a fit to the RPA's screening (on r²SCAN's bands) predicts that Li2LuScO4 (space group P2/c) has an inverse screening length of 1.41 Å⁻¹.
PBE predicts that Ba3VTe4Br (space group I4/mcm) has a maximum local magnetic moment of 1.77 μ_B, a spontaneous magnetization of 0.07 T, an abs(P(EF)) of 100 % and an energy change from FM to the most stable non-FM ordering of 1 meV per magnetic atom.
r2SCAN predicts that YMn2O4 (space group P2_1/m) has a maximum local magnetic moment of 3.59 μ_B, a spontaneous magnetization of 0.00 T, an abs(P(EF)) of 0.0 % and an energy change from FM to the most stable non-FM ordering of -68 meV per magnetic atom.
diffusion Monte Carlo on cohesion (with LDA's fixed nodes) gives IO3 (space group R-3) a cohesive energy E_coh from diffusion quantum Monte Carlo of 2.07 eV atom⁻¹.